We ran r2SCAN+rVV10 on CsKO3Sn2 (#166) and found that its shear modulus of elasticity is 19 GPa and its Young modulus is 49 GPa.
We ran r2SCAN+rVV10 on the BeKO9P3 (101) surface (#19) and found that its surface energy is 0.69 J/m2.